diffusion of the Si vacancy along the coincidence interface of B20 CoSi(001) with Ta-terminated WC-type TaN(0001), surface cell ratio 8:21, misorientation 0°, ε1 = -0.5% and ε2 = -1.5% in TaN; RPBE (remark: the same calculation in r2SCAN missed its lab check; an idealized interface; not relaxed in its magnetic state; the interface was relaxed in a higher electronic state); defect segregation energy, E_seg, from the CoSi bulk to the boundary (negative for attraction): -1.42 eV